Computed values

| Compound | System | Method | Remark | Result |
|---|---|---|---|---|
| face-centred cubic aluminum (111) with 16.3 × 10¹⁸ oxygen atoms per m², deposited randomly and annealed | 2 structures sampled and averaged, surface repeat unit of 111 Å² | r²SCAN + Boltzmann transport | this method missed its lab check | non-specularity 1 − p of electron scattering (0 if specular) 0.825; Δρ·d per surface, thick-film limit 7.81 μΩ cm nm |
| Al-terminated D022 Al3Hf(001) with a flat, clean surface | primitive surface cell | LAK + Boltzmann transport | the same calculation in r2SCAN missed its lab check on pure metals | non-specularity 1 − p of electron scattering (0 if specular) 0.224; Δρ·d per surface, thick-film limit 5.83 μΩ cm nm; surface diffuseness 1 − p of the unrelaxed structure (0 = fully specular) 0.213; (ρ − ρ_bulk)·d per surface of a thick film in the fully diffuse limit 25.98 μΩ cm nm |